r2SCAN gives Ga2AlInO6 in Cm (remark: doubtful: it includes the strain energy of another functional's geometry) a ΔE_mix vs. Cm GaAlO3 and Cm GaInO3 of -27.21 meV atom⁻¹.